First-principles data

Compound & Case & Method & Remark & Result \\
\hline
amorphous InGaZnO₄ with 6.9 OH groups/nm² & Cl atom (in Cl3Hf; bonded to Hf; one of 2 alike) of the adsorbed product of the step O-H* + HfCl4 → O-HfCl3* + HCl, coverage 0.86 per nm² & PBEsol ΔSCF on r2SCAN+rVV10 geometries & not checked against measurements; one small patch, and a learned potential made the glass; the surface is metastable, as it has a lower form; the product may have lower forms & Cl 2p3/2 CLS vs. Hf-bonded Cl in gas-phase HfCl₄ -2.19 eV \\
amorphous SiO₂ with 4.1 OH/nm² & reaction O-H* + SiH3Me → O-SiH2Me* + H2 (SiH3Me = methylsilane), 1.45 nm² cell & optB88-vdW//r2SCAN+rVV10 & r2SCAN+rVV10 missed its lab check on barriers; one patch of a glass that a learned potential made; the slab has a lower form & E_TS − E_IS, with the adsorbed state as initial state (IS) 1.56 eV; ΔE‡ relative to the separated reactants 0.91 eV \\